Computed values

When RbTlO₂ [R-3m] is calculated with r2SCAN+SOC (remark: The undoped crystal's own electrons and holes change the coefficient by 10 μV/K or more up to 10¹⁸ per cm³ at 900 K, and the second set's often at heavier doping and lower temperature too. Those values hang on the gap, and on giving electrons and holes the same relaxation time. r2SCAN usually makes a gap too narrow. HSE06 gives these bands a gap of 2.02 eV), the undoped conductivity over relaxation time (a, 900 K) is 0.0080 ×10¹⁸ per Ω m s and the undoped conductivity over relaxation time (c, 900 K) is 0.0060 ×10¹⁸ per Ω m s.
When Ba₂CaIn₂P₄ [C2/m] is calculated with r2SCAN+rVV10, the highest phonon frequency is 348 cm-1, the highest longitudinal phonon frequency at gamma is 348 cm-1, the mean phonon frequency is 163 cm-1, the Debye temperature of the mean phonon frequency is 313 K, the widest phonon gap is 0 cm-1 and the zero point energy is 30.4 meV/atom.
We ran HSE06+SOC on HgCd3Se4 [P-43m] and found that its undoped conductivity over relaxation time (600 K) is 0.00044 ×10¹⁸ per Ω m s and its undoped conductivity over relaxation time (900 K) is 0.017 ×10¹⁸ per Ω m s.
When Gd₂GeCl₂ [P-3m1] (evaluated at temperature T = 300 K) is calculated with r2SCAN+rVV10, the lattice thermal conductivity (a) is 8.2 W/(m K), the lattice thermal conductivity (b) is 8.2 W/(m K) and the lattice thermal conductivity (c) is 0.95 W/(m K).
When MnFe₃Te₄ [Cm] (evaluated at temperature T = 300 K) is calculated with r2SCAN, the lattice thermal conductivity is 2.9 W/(m K), the isotopically pure lattice thermal conductivity is 2.9 W/(m K), the lattice thermal conductivity in 100 nm grains is 1.6 W/(m K), the lattice thermal diffusivity is 1.9 mm²/s, the isochoric heat capacity is 1.47 MJ/(m³ K) and the heat capacity weighted anharmonic linewidth percent of frequency is 1.4.
We ran r2SCAN+U on Ba₂FeScO₆ [Fm-3m] (evaluated at temperature T = 600 K) and found that its frequency below which heat is carried (50%) is 74 cm-1 and its frequency below which heat is carried (90%) is 265 cm-1.
We ran r2SCAN+rVV10 on UH12C8O6 [P-1] and found that its mean on site force constant (U) is 759 N/m, its mean on site force constant (H) is 223 N/m, its mean on site force constant (C) is 819 N/m and its mean on site force constant (O) is 361 N/m.
When electrons in orthorhombic GeSe is calculated with PBEsol on HSE06 bands+SOC (remark: Along at least one direction, the mobility isn't converged), the conductivity mass at 300 K (a) is 0.31 m_e, the conductivity mass at 300 K (b) is 0.97 m_e and the conductivity mass at 300 K (c) is 0.85 m_e.
When HoTe3 [Cmcm] is calculated with r2SCAN+SOC (remark: The undoped crystal's own electrons and holes change the coefficient by 10 μV/K or more up to 10²¹ per cm³ at 300 K, up to 10²¹ at 600 K and up to 10²¹ at 900 K, and the second set's often at heavier doping and lower temperature too. Those values, of which some even have their sign reversed, hang on the overlap, and on giving electrons and holes the same relaxation time. r2SCAN can close a real gap), the undoped Seebeck coefficient (c, 300 K) is -4 μV/K, the undoped Seebeck coefficient (c, 600 K) is -6 μV/K and the undoped Seebeck coefficient (c, 900 K) is -9 μV/K.
When Lu2V2O7 [P1] is calculated with r2SCAN+U, the energy above hull is 58 meV/atom and the density is 6.11 g/cm³.
When 2H-WSe₂ [P6₃/mmc] is calculated with r2SCAN+SOC (remark: The undoped crystal's own electrons and holes change the coefficient by 10 μV/K or more up to 10¹⁸ per cm³ at 900 K, and the second set's often at heavier doping and lower temperature too. Those values hang on the gap, and on giving electrons and holes the same relaxation time. r2SCAN usually makes a gap too narrow. HSE06 gives these bands a gap of 1.40 eV), the undoped conductivity over relaxation time (600 K) is 0.00029 ×10¹⁸ per Ω m s and the undoped conductivity over relaxation time (900 K) is 0.018 ×10¹⁸ per Ω m s.
When Sc₄RhGa₁₂ [Im-3m] is calculated with r2SCAN, the phonon-limited resistivity at 300 K is 23.0 μΩ cm.